## NaBiZr2O6 in Amm2, #38
MACE-MPA-0 (machine-learned potential) results
remark: without LO-TO splitting
ω_max(Γ): 763 cm^-1

## GaAl2P3 in Cc, #9
GLLB-SC results
remark: doubtful
electron effective mass: 0.36 m_e